{"compound": "MgCdPd₄Ga₂", "space_group": "P4/mmm, #123", "method": "DFT-PBEsol", "DOS near EF (about ±0.2 eV) [states/eV per atom]": 0.395}
{"compound": "Ti₂PSn", "space_group": "P6₃/mmc, #194", "method": "vdW-DF2", "DOS near EF (about ±0.2 eV) [states/eV per atom]": 0.992, "G_VRH [GPa]": 37.60, "E_Hill [GPa]": 98.48, "second-order elastic constant C11 [GPa]": 112.6, "second-order elastic constant C12 [GPa]": 70.17, "second-order elastic constant C13 [GPa]": 69.15}
{"compound": "Ta₂MoSe₄Te₂", "space_group": "P3m1, #156", "system": "+3% biaxial strain in the (0001) plane", "method": "hybrid DFT (HSE06)", "DOS near EF (about ±0.2 eV) [states/eV per atom]": 0.566}
{"compound": "A15 W", "system": "-0.5% uniaxial strain along [110]", "method": "DFT (LDA)", "remark": "doubtful", "DOS near EF (about ±0.2 eV) [states/eV per atom]": 0.370}
{"compound": "AuCuIn₂O₂Se₂", "space_group": "P4̄m2, #115", "system": "on the lattice of AuCuBi2O2Se2", "method": "hybrid DFT (HSE06)", "DOS near EF (about ±0.2 eV) [states/eV per atom]": 0.128}
{"compound": "ScNbRuIn", "space_group": "P4mm", "system": "+1.6% uniaxial strain along [100], other dimensions held", "method": "LAK", "DOS near EF (about ±0.2 eV) [states/eV per atom]": 0.733, "average Fermi velocity [10⁵ m/s]": 2.566}
{"compound": "Sc₂TaCo", "space_group": "Imm2, #44", "system": "-1% biaxial strain in the (010) plane", "method": "DFT (LDA)", "DOS near EF (about ±0.2 eV) [states/eV per atom]": 1.018, "average Fermi velocity [10⁵ m/s]": 2.353}
{"compound": "Nb₄P₅", "space_group": "I4/m, #87", "system": "+1% biaxial strain in the (001) plane", "method": "DFT (r2SCAN)", "DOS near EF (about ±0.2 eV) [states/eV per atom]": 0.500}
{"compound": "IrRh₇", "space_group": "Fm3̄m, #225", "method": "HSE12", "DOS near EF (about ±0.2 eV) [states/eV per atom]": 0.761}
{"compound": "W₂Co₃Ni₃", "space_group": "R32, #155", "system": "+2.25% biaxial strain in the (0001) plane", "method": "DFT-PBEsol", "DOS near EF (about ±0.2 eV) [states/eV per atom]": 0.834, "elastic strain energy [meV/atom]": 15.60, "mean in-plane stress (negative in compression) [GPa]": 9.436}
{"compound": "Cd₂LaPt", "space_group": "Cmcm, #63", "method": "r2SCAN+SOC", "DOS near EF (about ±0.2 eV) [states/eV per atom]": 0.398}
{"compound": "Ta₃NbW₂Co₂", "space_group": "Pmm2, #25", "system": "on the lattice of Ta3NbW2Ru2", "method": "DFT (LDA)", "DOS near EF (about ±0.2 eV) [states/eV per atom]": 0.983, "maximum spin magnetic moment on a single atom [μB]": 0.001}
{"compound": "Ga₃Al₂N₄P", "space_group": "R3m, #160", "system": "at 6 GPa", "method": "DFT-PBEsol", "DOS near EF (about ±0.2 eV) [states/eV per atom]": 0.097}
{"compound": "BaScB₂O₆", "space_group": "R3̄, #148", "system": "+2% uniaxial strain along [1-100], other dimensions held", "method": "DFT-PBEsol", "DOS near EF (about ±0.2 eV) [states/eV per atom]": 0.553, "elastic strain energy [meV/atom]": 2.491, "axial stress under uniaxial loading (tensile positive) [GPa]": 3.538}
{"compound": "MgCdHg₂Se₄", "space_group": "P4mm, #99", "system": "on the lattice of MgCdHg2S4", "method": "hybrid DFT (HSE06)", "DOS near EF (about ±0.2 eV) [states/eV per atom]": 0.159}
{"compound": "ZrPd₂Co", "space_group": "P4/mmm, #123", "method": "DFT (LDA)", "DOS near EF (about ±0.2 eV) [states/eV per atom]": 0.779, "average Fermi velocity [10⁵ m/s]": 2.466, "spin polarization near the Fermi level [%]": -69.63, "maximum spin magnetic moment on a single atom [μB]": 0.717, "MAE per atom (> 0 for easy axis) [meV/atom]": -0.023, "Ku [MJ/m³]": -0.264}
{"compound": "TaSeS", "space_group": "R3̄m, #166", "method": "rMS-RPBEl", "DOS near EF (about ±0.2 eV) [states/eV per atom]": 0.547}
{"compound": "HfNi₂Si₂", "space_group": "I4/mmm, #139", "system": "+1.5% uniaxial strain along [100], other dimensions held", "method": "DFT-PBEsol", "DOS near EF (about ±0.2 eV) [states/eV per atom]": 0.516, "elastic strain energy [meV/atom]": 2.344, "axial stress under uniaxial loading (tensile positive) [GPa]": 3.880}
{"compound": "ScFe2Ga4", "space_group": "I4/mmm", "system": "at 4 GPa", "method": "DFT (r2SCAN)", "DOS near EF (about ±0.2 eV) [states/eV per atom]": 0.391, "spin polarization near the Fermi level [%]": -25.52, "maximum spin magnetic moment on a single atom [μB]": 2.325}
{"compound": "Zr₅WZn₂", "space_group": "I4/mmm, #139", "system": "-2% biaxial strain in the (110) plane", "method": "HSE03+SOC", "DOS near EF (about ±0.2 eV) [states/eV per atom]": 0.952}
{"compound": "Fe₃Pd₅", "space_group": "P4/mmm, #123", "system": "-2.4% uniaxial strain along [100], other dimensions held", "method": "DFT (r2SCAN)", "DOS near EF (about ±0.2 eV) [states/eV per atom]": 0.562, "spin polarization near the Fermi level [%]": -55.23, "maximum spin magnetic moment on a single atom [μB]": 3.221}
{"compound": "β-CoAl", "method": "rSCAN", "remark": "doubtful: the average over energy may be far from the value at the Fermi level itself, and can even change the other way", "DOS near EF (about ±0.2 eV) [states/eV per atom]": 0.407}
{"compound": "Rh₄CuAl₃", "space_group": "Pmmm, #47", "system": "at 1.5 GPa", "method": "hybrid DFT (HSE06)", "DOS near EF (about ±0.2 eV) [states/eV per atom]": 0.252}
{"compound": "Sc₃Ag₂", "space_group": "I4/mmm, #139", "method": "DFT-PBEsol", "DOS near EF (about ±0.2 eV) [states/eV per atom]": 1.178, "G_VRH [GPa]": 33.80, "E_Hill [GPa]": 88.18, "second-order elastic constant C11 [GPa]": 102.5, "second-order elastic constant C12 [GPa]": 63.89, "second-order elastic constant C13 [GPa]": 64.21}